cubic BN, B-site Cu, overall spin moment 3 μB when the defect charge is +1, 2 μB when it is 0 | DD-r²SCAN (remark: such values missed their lab check) | emission linewidth at 0 K for electron capture by the +1 charge state 0.48 eV | spectral width of the emission at T = 0 K (h⁺ capture, initial q = 0) 0.46 eV
formation of Mo(PF3)2* and PF3* from Mo(PF3)3* on the Mo/N-terminated (001) facet of β-phase Mo2N | harmonic transition-state theory on optB88-vdW//rev-vdW-DF2 (remark: the same calculation in rev-vdW-DF2 missed its lab check on barriers; an earlier saddle may be higher; further bonds break past the saddle) | log10(k_f/s⁻¹) at 200 °C 8.8 | log10(k_f/s⁻¹) at 300 °C 9.4 | log10(k_f/s⁻¹) at 400 °C 9.9 | log10 of the reverse rate constant in s⁻¹ at 300 °C, per site at unit coverages 8.9
Ir_Al defect in the topmost plane of the Al-terminated (110) surface of Al3Ta | BEEF-vdW on rescaled rev-vdW-DF2 geometries (remark: the same calculation in rev-vdW-DF2 missed its lab check on pure metals) | Ir_Al defect formation energy with chemical potentials from solid Ir and solid Al 0.07 eV | energy of the impurity at this site relative to the same kind of site 5.3 Å deep (negative means more stable here) 0.21 eV
amorphous In-Ga-O with In:Ga = 1:1, O atom (bonded to 2 In and 1 Ga; 3.04 Å from the defect) at an O vacancy holding one H (charge +1; as H on metal; the missing O was bonded to 1 In and 2 Ga; nearest metals Ga at 1.6 Å, In at 2.1 Å, Ga at 2.1 Å, In at 3.5 Å and Ga at 3.7 Å) | r2SCAN (remark: not checked against measurements; a learned potential made the glass; without the cell's charged background, about 0.2 eV higher per unit of positive charge; with the core hole its sign may differ) | initial-state ΔBE(O 1s) vs. the O mean in the defect-free film 0.26 eV | initial-state contribution to the O 1s binding energy shift, referenced to the same atom with no defect present 0.19 eV
the reaction Si3H8* + Cl* → SiH3SiH2SiH2* + HCl* on Ru/Si-terminated CsCl-type RuSi(110) precovered with 7.2 Cl per nm², 0.97 nm² cell | harmonic transition-state theory on r²SCAN+rVV10//rev-vdW-DF2 (remark: the same calculation in rev-vdW-DF2 missed its lab check on clean surfaces' barriers; an adsorbed state may be short-lived; the surface itself rearranges; the layer rearranges into a higher form than its reference, and a lower one may exist; the barrier may be too high, as the path starts above the reactants' lowest state; the barrier may be too low, as DFT didn't follow the whole path) | log10 of the reverse rate constant in s⁻¹ at 300 °C, per site at unit coverages -0.4
C2H6* → C2H5* + H* on the Si/Ti-terminated C54-TiSi2(131) surface (lattice parameters a < b < c) | rev-vdW-DF2 (remark: the barrier may be too low, as DFT didn't follow the whole path) | carbon-hydrogen distance in the activated complex (bond being broken) 1.81 Å | absolute value of the transition-state imaginary frequency, frozen slab 115 cm^-1 | Bader charge on the adsorbate in the transition state (net) -0.70 e | zero-point vibrational energy correction to the forward reaction barrier -0.17 eV
reaction Ru(Me-amd)2(CO)2* → Ru(Me-amd)2(CO)* + CO* on Al-terminated RuAl(100) precovered with 14.9 Al per nm², 1.61 nm² cell, Me-amd: N,N'-dimethylacetamidinate | r²SCAN+rVV10//rev-vdW-DF2 (remark: the same calculation in rev-vdW-DF2 missed its lab check on clean surfaces' barriers; the saddle has no imaginary mode on a rigid slab; the surface itself rearranges; the layer is metastable; an earlier saddle may be higher) | E_a,app (from the gas-phase reactant) -1.59 eV
diamond cubic Si, complex of substitutional Bi and substitutional Sb, overall spin moment 1 μB when the defect charge is +1, 0 μB when it is 0 | r2SCAN (remark: it has rearranged away from the named sites; the pair isn't bound at some charges) | ΔQ (+1/0) 10.01 amu^½ Å | maximum displacement of any atom between the q = +1 and q = 0 geometries 0.69 Å